Computed values

an In dangling bond (backed by two P and one O) with Si in place of the In near the interface of Al2O3 on In-terminated InP(001) (0.4 Å into the InP from interface 1, the upper cation-terminated (001) face of InP against Al2O3) was studied in TASK (remark: one site in one model; one charge is only metastable; a nearby site is lower; a lower state of another sort isn't counted; the same calculation in HSE06 missed its lab check), where its E(0/-1) − EV, with EV of InP equals 2.71 eV.
a vacant oxygen site near the boundary between the HfO2 overlayer and indium-terminated InP(001) (2.1 Å into the amorphous HfO2 from interface 1, the upper cation-terminated (001) face of InP against HfO2, at a site bonded to 3 Hf) was studied in TASK (remark: one site in one model; one charge is only metastable; includes a wider rearrangement of the stack; the carrier is trapped on other atoms nearby; not converged with the cell's size; a lower structure may be missing; the same calculation in HSE06 missed its lab check), where its E(+2/0) − EV, with EV of InP equals 2.47 eV.